Simulation summary

* clean Ir(111) surface, reaction HfCl4 → HfCl3* + Cl* at a full inhibitor layer of butanethiol (bound by BuSH → C4H9S* + ½ H2; 5.7 per nm²), less one molecule per cell,, lateral cell area 1.59 nm², under 10 Pa of gas: transition-state theory on r2SCAN+rVV10 (remark: not checked against measurements; with estimated vibrations) Arrhenius parameter E_a for the rate constant from the adsorbed state at 250 °C 1.34 eV, log10 of the frequency factor for reaction of the adsorbed molecule in s⁻¹ at 250 °C 13.1, log10 of the surface reaction rate constant relative to the adsorbed state, k in s⁻¹, T = 250 °C 0.2, log10 of the reverse rate constant in s⁻¹ at 250 °C 3.2, log10 of the one-way (forward) rate per site in s⁻¹ at 250 °C, with no reverse reaction -3.4
* low-cristobalite SiO2(101) carrying 4.9 surface-bound OCH3 species per nm², reaction RuO4 → RuO4* (with its Ru=O added across a bond of the surface's Si, which opens), cell footprint 1.63 nm²: rev-vdW-DF2//r2SCAN+rVV10 (remark: not checked against measurements; the product is barely a minimum) energy change of reaction from isolated reactants to adsorbed products 1.63 eV
* a-TiO2 with a surface OH coverage of 4.1 per nm², TiCl4 adsorbed on a full inhibitor layer of (dimethylamino)trimethylsilane (bound by SiMe3(NMe2) + H* → SiC3H9* + C2H7N; 3.4 per nm²), less one molecule per cell,, cell footprint 1.46 nm²: r2SCAN+rVV10 (remark: it binds more strongly between the inhibitors; one patch of a glass that a learned potential made) nearest-neighbor distance from the molecule's Cl to surface Ti 2.58 Å, nearest-neighbor distance from the molecule's Ti to surface O 2.00 Å, height of the precursor Ti atom above the topmost heavy atom of the undisturbed layer -2.7 Å, net Bader charge on the adsorbed molecule -0.16 e
* bare TiN(100), reaction Ru(tmm)(CO)3 → Ru(tmm)(CO)2* + CO* (Ru(tmm)(CO)3 = tricarbonyl(trimethylenemethane)ruthenium) at a full inhibitor layer of 1,3-diisopropylimidazol-2-ylidene (bound by IiPr → C9H15N2* + ½ H2; 1.7 per nm²), 1.78 nm² cell: rev-vdW-DF2//r2SCAN+rVV10 (remark: not checked against measurements; from a constrained structure, not a true saddle) TS energy relative to separated reactants 0.49 eV, ΔE_TS = E_TS(with inhibitor) − E_TS(without inhibitor), best site on each surface 0.79 eV
* a-HfO2 with a surface OH coverage of 6.7 per nm², reaction [C3H3N2]H* + Hf(NMe2)4 → [C3H3N2]Hf(NMe2)3* + HNMe2 (Hf(NMe2)4 = tetrakis(dimethylamido)hafnium) at a full inhibitor layer of imidazole (bound by imidazole + OH* → C3H3N2* + H2O; 3.3 per nm²), less one molecule per cell,, lateral cell area 1.19 nm², under 10 Pa of gas: transition-state theory on rev-vdW-DF2//r2SCAN+rVV10 (remark: not checked against measurements; an unconfirmed saddle; one patch of a glass that a learned potential made; other bonds change too; with estimated vibrations) log10(r_net / s⁻¹) per site at 150 °C, competing reactions neglected 4.1, log10(r_net / s⁻¹) per site at 250 °C, competing reactions neglected 4.1, log10(r_net / s⁻¹) per site at 350 °C, competing reactions neglected 3.8
* amorphous InGaZnO4 with 6.9 OH per nm², reaction MoF6 → MoF5* + F* (with one of the surface's O pulled off it and onto the Mo), 1.16 nm² cell, gas at 10 Pa: transition-state theory on ωB97M-V//r2SCAN+rVV10 (remark: r2SCAN+rVV10 missed its lab check on sticking probabilities; a lower, reacted state exists; an approximate top, which may be no true saddle; includes a rearrangement of the surface; one patch of a glass that a learned potential made; other bonds change too; the product can fall back, so it assumes a further step that takes 1 s; the saddle covers only part of the step; the saddle may be that of another motion; the slab has a lower form; with estimated vibrations) log10(r_net / s⁻¹) per site at 150 °C, competing reactions neglected 3.6, log10(r_net / s⁻¹) per site at 250 °C, competing reactions neglected 3.3, log10(r_net / s⁻¹) per site at 350 °C, competing reactions neglected 3.0, log10(r_net / s⁻¹) per site at 450 °C, competing reactions neglected 2.8
* amorphous Al2O3 with 7.2 F per nm², reaction F* + HfCl4 → Cl* + HfFCl3 at a full inhibitor layer of (dimethylamino)trimethylsilane (bound by SiMe3(NMe2) → SiMe3(NMe2)*; 0.9 per nm²), 1.11 nm² cell: r2SCAN+rVV10 (remark: not checked against measurements; from a constrained structure, not a true saddle; one patch of a glass that a learned potential made; the slab has a lower form) TS energy relative to separated reactants -0.78 eV, activation barrier from the adsorbed state 0.65 eV, ΔE_TS = E_TS(with inhibitor) − E_TS(without inhibitor), best site on each surface -0.04 eV
* (2×1)-reconstructed Si(100) with each dimer capped by one NH2 and one H (NH2 groups all on the same side of the row), reaction Si-H* + MoOCl4 → Si-(MoOCl4·H)*, cell footprint 1.18 nm²: r2SCAN+rVV10 (remark: this method missed its lab check on barriers; an electron probably moves on adsorption) activation barrier from the adsorbed state 1.04 eV
* clean Pt(111) surface, reaction C6H15O3Si* + H2O → Si(nPr)(OMe)3 + OH* at a full inhibitor layer of trimethoxy(propyl)silane (bound by Si(nPr)(OMe)3 → SiC6H15O3* + ½ H2; 1.8 per nm²), lateral cell area 1.67 nm², under 10 Pa of gas: transition-state theory on r2SCAN+rVV10 (remark: this method missed its lab check on layers' densities and losses; the loss may only thin the layer) log10(r_net / s⁻¹) per site at 150 °C, competing reactions neglected -11.1, log10(r_net / s⁻¹) per site at 250 °C, competing reactions neglected -8.2, log10(r_net / s⁻¹) per site at 350 °C, competing reactions neglected -6.7, log10(r_net / s⁻¹) per site at 450 °C, competing reactions neglected -5.6
* clean CoSi2(111) whose top three atomic planes are Si, Co and Si, in that order, MoCl5 adsorbed on a full inhibitor layer of aniline (bound by aniline → C6H6N* + H*; 3.6 per nm²), less one molecule per cell,, cell footprint 1.10 nm²: optB88-vdW//r2SCAN+rVV10 (remark: not checked against measurements; includes a rearrangement of the surface) adsorption energy of the intact molecule, negative when bound -2.04 eV
* clean W(110) surface, reaction HfCl4 → HfCl3* + Cl* at a full inhibitor layer of (dimethylamino)dimethyl(3,3,3-trifluoropropyl)silane (bound by SiMe2(C2H4CF3)(NMe2) → SiC6H13NF3* + CH3*; 1.3 per nm²), less one molecule per cell,, lateral cell area 1.48 nm², under 10 Pa of gas: transition-state theory on rev-vdW-DF2//r2SCAN+rVV10 (remark: not checked against measurements; the product can fall back, so it assumes a further step that takes 1 s; with estimated vibrations) log10(r_net / s⁻¹) per site at 150 °C, competing reactions neglected 1.2, log10(r_net / s⁻¹) per site at 250 °C, competing reactions neglected 1.1, log10(r_net / s⁻¹) per site at 350 °C, competing reactions neglected 1.0
* a-WO3 with 4.1 OH/nm² (W native oxide model), MoO2Cl2 adsorbed on a full inhibitor layer of butylphosphonic acid (bound by BuPO3H2 + OH* → PC4H10O3* + H2O; 1.4 per nm²), less one molecule per cell,, lateral cell area 1.46 nm², under 10 Pa of gas: transition-state theory on r2SCAN+rVV10 (remark: not checked against measurements; one patch of a glass that a learned potential made; with estimated vibrations) log10(equilibrium coverage) of the molecularly adsorbed species at 400 °C, as a fraction of sites and with reactions neglected -7.5
* bare Mo(110), reaction Ru(cymene)(chd) → Ru(cymene)* + chd* (Ru(cymene)(chd) = (1,3-cyclohexadiene)(p-cymene)ruthenium), 1.12 nm² cell: r2SCAN+rVV10 (remark: this method missed its lab check on barriers; a higher saddle may lie on the way; crowded by its periodic images; the adsorbed molecule has a nearly broken bond) activation barrier from the adsorbed state 2.08 eV
* a-Ta2O5 with a surface OH coverage of 4.7 per nm², reaction Mo(MeCp)(CO)2(NO) → Mo(CO)2(NO)* + MeCp* (Mo(MeCp)(CO)2(NO) = dicarbonyl(methylcyclopentadienyl)(nitrosyl)molybdenum), cell footprint 1.27 nm²: HSE06-D3(BJ)//r2SCAN+rVV10 (remark: r2SCAN+rVV10 missed its lab check on barriers; one patch of a glass that a learned potential made; the saddle may be that of another motion; the slab has a lower form) activation barrier from the adsorbed state 1.97 eV, TS energy relative to separated reactants 0.45 eV
* ZnO(0001) (wurtzite, hydroxylated, bridging OH 5.6/nm²), bis(ethylcyclopentadienyl)ruthenium adsorbed on a full inhibitor layer of aniline (bound by aniline + OH* → C6H6N* + H2O; 4.9 per nm²), cell footprint 1.44 nm²: transition-state theory on rev-vdW-DF2//r2SCAN+rVV10 (remark: not checked against measurements; the polar slab has an unscreened field; with estimated vibrations) Arrhenius E_des for intact molecular desorption at 250 °C 0.57 eV, lg(k_des/s⁻¹), molecular desorption, T = 150 °C 11.4, lg(k_des/s⁻¹), molecular desorption, T = 250 °C 12.8
* H/Ge(100)-(2×1) at one H per dimer atom, reaction Ge-H* + SiHCl3 → Ge-Cl* + SiH2Cl2, lateral cell area 1.28 nm², under 10 Pa of gas: transition-state theory on rev-vdW-DF2//r2SCAN+rVV10 (remark: this method missed its lab check on sticking probabilities) Arrhenius parameter E_a for the rate constant from the adsorbed state at 250 °C 1.20 eV, log10 of the surface reaction rate constant relative to the adsorbed state, k in s⁻¹, T = 250 °C 0.9, log10 of the reverse rate constant in s⁻¹ at 250 °C 1.6, base-10 logarithm of the reactive sticking coefficient, 250 °C -13.6
* β-phase Si3N4 (0001) facet with areal densities [Si-H] = 6.0 nm⁻² and [NH] = 6.0 nm⁻², MoCl5 adsorbed, lateral cell area 1.50 nm², under 10 Pa of gas: transition-state theory on rev-vdW-DF2//r2SCAN+rVV10 (remark: not checked against measurements; includes a rearrangement of the surface; the adsorbed molecule has a nearly broken bond) log10(equilibrium coverage) of the molecularly adsorbed species at 250 °C, as a fraction of sites and with reactions neglected -11.3
* hydroxylated rutile-type SnO2(110) with 4.7 μ1-OH and 4.7 μ2-OH per nm², Mo(CO)6 adsorbed, lateral cell area 1.29 nm², under 10 Pa of gas: transition-state theory on ωB97M-V//r2SCAN+rVV10 (remark: not checked against measurements; sensitive to the slab's thickness) log10(equilibrium coverage) of the molecularly adsorbed species at 250 °C, as a fraction of sites and with reactions neglected -9.1
* model native oxide of Mo: a-MoO3, 4.1 OH nm⁻², reaction C4H10O3P* + H2 → BuPO3H2 + H* at a full inhibitor layer of butylphosphonic acid (bound by BuPO3H2 + OH* → PC4H10O3* + H2O; 3.4 per nm²), cell footprint 1.46 nm²: r2SCAN+rVV10 (remark: this method missed its lab check on layers' densities and losses; from a constrained structure, not a true saddle; one patch of a glass that a learned potential made; the reference surface relaxed to a lower form) activation barrier from the adsorbed state 1.33 eV, TS energy relative to separated reactants 1.26 eV
* Co native oxide surface model: wurtzite CoO(0001), 5.7 OH/nm², all bridging, reaction O-H* + HfCl4 → O-HfCl3* + HCl at a full inhibitor layer of (dimethylamino)trimethylsilane (bound by SiMe3(NMe2) + H* → SiC3H9* + C2H7N; 2.8 per nm²), less one molecule per cell,, lateral cell area 1.40 nm², under 10 Pa of gas: transition-state theory on r2SCAN+rVV10 (remark: not checked against measurements; from a constrained structure, not a true saddle; the products lie above the transition state; with estimated vibrations) log10(r_net / s⁻¹) per site at 150 °C, competing reactions neglected -1.5, log10(r_net / s⁻¹) per site at 250 °C, competing reactions neglected 1.8, log10(r_net / s⁻¹) per site at 350 °C, competing reactions neglected 3.8
* 4H-SiC(0001) with 1 ML of OH (one atop each surface Si), reaction O-H* + Hf(MeCp)2Me(OMe) → O-Hf(MeCp)2(OMe)* + CH4 (Hf(MeCp)2Me(OMe) = methoxo(methyl)bis(methylcyclopentadienyl)hafnium), cell footprint 0.98 nm²: r2SCAN+rVV10 (remark: not checked against measurements; on the hexagonally stacked one of this polytype's two terraces) energy change of reaction from isolated reactants to adsorbed products -1.21 eV, reaction energy to the fully separated products, referenced to the separated reactants -1.02 eV, annealed-surface reaction energy, separated reactants to separated products -1.56 eV, gaseous product desorption energy 0.19 eV
* GaN(0001) with 0.75 ML OH + 0.25 ML H2O on the surface Ga atoms, inhibitor layer of butanethiol (bound by BuSH + OH* → C4H9S* + H2O), inhibitor coverage 1.0 nm⁻² (molecules), 1.05 nm² cell: r2SCAN+rVV10 (remark: the slab has a lower form; this layer may not form) highest occupied level of the slab relative to vacuum -6.06 eV, slab CBM vs. vacuum -3.39 eV
* bare cubic-phase TaN(100) with a distortion, tris(acetylacetonato)ruthenium adsorbed, lateral cell area 1.54 nm², under 10 Pa of gas: transition-state theory on optB88-vdW//r2SCAN+rVV10 (remark: not checked against measurements; a structure isn't fully relaxed; crowded by its periodic images; its electronic state is in doubt; the adsorbed molecule has a nearly broken bond; the ideal slab's distortion is peculiar to this cell) log10(equilibrium coverage) of the molecularly adsorbed species at 250 °C, as a fraction of sites and with reactions neglected 0.0
* clean Ru(0001) surface, reaction C7H18NSi* + H2 → SiMe3(NEt2) + H* at a full inhibitor layer of (diethylamino)trimethylsilane (bound by SiMe3(NEt2) → SiC7H18N* + ½ H2; 1.9 per nm²), cell footprint 1.57 nm²: optB88-vdW//r2SCAN+rVV10 (remark: r2SCAN+rVV10 missed its lab check on layers' densities and losses; other bonds change too) reaction energy to the fully separated products, referenced to the separated reactants 0.59 eV, gaseous product desorption energy 1.07 eV
* bare TiSi2 (C54) (001), reaction C5H4N* + H2O → pyridine + OH* at a full inhibitor layer of pyridine (bound by pyridine → C5H4N* + H*; 3.8 per nm²), lateral cell area 1.57 nm², under 10 Pa of gas: transition-state theory on rev-vdW-DF2//r2SCAN+rVV10 (remark: r2SCAN+rVV10 missed its lab check on layers' densities and losses; other bonds change too; the slab has a lower form) log10 of the reverse rate constant in s⁻¹ at 250 °C -5.5, E_a for desorption of the gaseous product (Arrhenius, 250 °C) 1.32 eV, log10 of the rate coefficient for desorption of the gaseous product in s⁻¹ at 250 °C 4.3
* bare Si0.5Ge0.5(100), with buckled dimers (p(2×2)) versus amorphous SiO2 with 4.1 OH per nm², initial uptake of Si3H8 with no inhibitor, P_prec = 10 Pa: transition-state theory on rev-vdW-DF2//r2SCAN+rVV10 (no better than guessing on published processes) (remark: this method missed its lab check on sticking probabilities; first steps on ideal surfaces, not a film's selectivity; one patch of a glass that a learned potential made; the slab has a lower form; this approach missed its lab check on selectivity) log10 of the uptake rate on bare SiGe over that on SiO2 (400 °C) 8.8